Calculations on the reaction Ru(EtCp)2 → C14H17Ru* + H* (by C-H scission; Ru(EtCp)2 = bis(ethylcyclopentadienyl)ruthenium) at a full inhibitor layer of chlorotrimethylsilane (bound by SiMe3Cl → SiC3H8Cl* + ½ H2; 1.9 per nm²) on Ru(0001) (clean surface) (1.57 nm² cell, gas at 10 Pa) with transition-state theory on rev-vdW-DF2//r2SCAN+rVV10 (remark: not checked against measurements; an unconfirmed saddle; assumes that the H is carried off; other bonds change too; the inhibitors move aside, over an unknown barrier; with estimated vibrations) yield a log10 of the net rate per site in s⁻¹, ignoring competing reactions (150 °C) of 4.2, a log10 of the net rate per site in s⁻¹, ignoring competing reactions (250 °C) of 4.1 and a log10 of the net rate per site in s⁻¹, ignoring competing reactions (350 °C) of 4.1.
Calculations on the reaction [C4H7O2]* + Mo(CO)6 → [C4H7O2]Mo(CO)5* + CO at a full inhibitor layer of butanoic acid (bound by nPrCOOH + OH* → C4H7O2* + H2O; 3.4 per nm²), less one molecule per cell, on amorphous SiO2 with 4.1 OH per nm² (1.45 nm² cell, gas at 10 Pa) with transition-state theory on r2SCAN+rVV10 (remark: not checked against measurements; a higher saddle may lie on the way; an unconfirmed saddle; one patch of a glass that a learned potential made; the slab has a lower form; with estimated vibrations) yield a log10 of the net rate per site in s⁻¹, ignoring competing reactions (150 °C) of -6.9, a log10 of the net rate per site in s⁻¹, ignoring competing reactions (250 °C) of -5.5 and a log10 of the net rate per site in s⁻¹, ignoring competing reactions (350 °C) of -4.5.
Calculations on the reaction Mo(C6H6)2 → Mo(C6H6)* + C6H6 at a full inhibitor layer of acetic acid (bound by AcOH + NH2* → C2H3O2* + NH3; 4.3 per nm²), less one molecule per cell, on amorphous Si3N4 with 4.3 NH2 and 4.3 NH per 100 Å² of surface (1.16 nm² cell, gas at 10 Pa) with transition-state theory on ωB97M-V//r2SCAN+rVV10 (remark: not checked against measurements; a structure isn't fully relaxed; its edge-sharing tetrahedra may be unusually reactive; one patch of a glass that a learned potential made; the slab has a lower form; with estimated vibrations) yield a log10 of the net rate per site in s⁻¹, ignoring competing reactions (150 °C) of -11.0, a log10 of the net rate per site in s⁻¹, ignoring competing reactions (250 °C) of -8.3 and a log10 of the net rate per site in s⁻¹, ignoring competing reactions (350 °C) of -6.5.
With transition-state theory on HSE06-D3(BJ)//r2SCAN+rVV10, we obtain for the reaction [C2H5S]* + HfCp(NMe2)3 → NMe2* + [C2H5S]Hf(C5H5)(NMe2)2 (HfCp(NMe2)3 = (cyclopentadienyl)tris(dimethylamido)hafnium) at a full inhibitor layer of ethanethiol (bound by EtSH + OH* → C2H5S* + H2O; 3.3 per nm²) on amorphous HfO2 with 6.7 OH per 100 Å² of surface (1.19 nm² cell, gas at 10 Pa) (remark: not checked against measurements; an unconfirmed saddle; one patch of a glass that a learned potential made; the separated products may be too high; with estimated vibrations) a log10 of the net rate per site in s⁻¹, ignoring competing reactions (150 °C) of -9.7, a log10 of the net rate per site in s⁻¹, ignoring competing reactions (250 °C) of -8.7 and a log10 of the net rate per site in s⁻¹, ignoring competing reactions (350 °C) of -8.0.
Calculations on the reaction [C4H12NSi]* + Mo(MeCp)(CO)2(NO) → [C4H12NSi]Mo(MeCp)(CO)(NO)* + CO (Mo(MeCp)(CO)2(NO) = dicarbonyl(methylcyclopentadienyl)(nitrosyl)molybdenum) at a full inhibitor layer of bis(dimethylamino)dimethylsilane (bound by SiMe2(NMe2)2 + H* → SiC4H12N* + C2H7N; 1.8 per nm²), less one molecule per cell, on amorphous Al2O3 with 7.2 OH per 100 Å² of surface (1.11 nm² cell, gas at 10 Pa) with transition-state theory on optB88-vdW//r2SCAN+rVV10 (remark: not checked against measurements; an unconfirmed saddle; one patch of a glass that a learned potential made; the slab has a lower form; with estimated vibrations) yield a log10 of the net rate per site in s⁻¹, ignoring competing reactions (150 °C) of -13.2, a log10 of the net rate per site in s⁻¹, ignoring competing reactions (250 °C) of -11.1 and a log10 of the net rate per site in s⁻¹, ignoring competing reactions (350 °C) of -9.7.